First-principles data

| compound | space group | system | method | remark | result |
|---|---|---|---|---|---|
| Rh | - | (110) film, about 13 Å thick, with Ni for the outermost Rh | DFT-PBEsol | - | net spin moment 0.12 Bohr magnetons per atom |
| FePb3PdSn | C2 | - | DFT-PBE | doubtful: it includes the strain energy of another functional's geometry | mixing enthalpy with respect to I422 FePdPb4 and I422 FePdSn4 13.60 meV/atom |
| Al3InAsSb3 | R3m | - | PET-OMAD-S+D3(BJ) (machine-learned potential) | - | polycrystalline shear modulus in the Voigt-Reuss-Hill approximation 26.35 GPa; VRH-averaged elastic modulus E 68.46 GPa; highest Γ-point phonon frequency of the simulation cell 338.0 cm^-1; mixing enthalpy with respect to P-43m Al4AsSb3 and P-43m In4AsSb3 5.310 meV/atom |
| AlAs2Ga | P3m1 | +2.4% biaxial strain in the (0001) plane | DFT-PBE | - | lattice parameter a 4.146 Å; cell length c 13.23 Å |
| Al4Ga2PAs2Sb3 | Pm | - | DFT (LDA) | - | electron effective mass 0.12 m₀ |
| AlSb | - | neutral Al-on-Sb antisite in a sheet, 36-atom cell, Al-rich | DFT (r2SCAN) | doubtful: it includes the strain energy of another functional's geometry | energy of formation 0.43 eV |
| (100)-oriented Ge5Si surface | I-4m2 | slab thickness 6.0 Å, H-passivated | DFT-PBEsol | - | E_vac − E_CBM 3.29 eV |
| NbSbO5 | Cc | neutral O vacancy (next to 2 Sb), 28-atom cell, from the pure elements | SevenNet-l3i5 (machine-learned potential) | - | energy of formation 2.11 eV |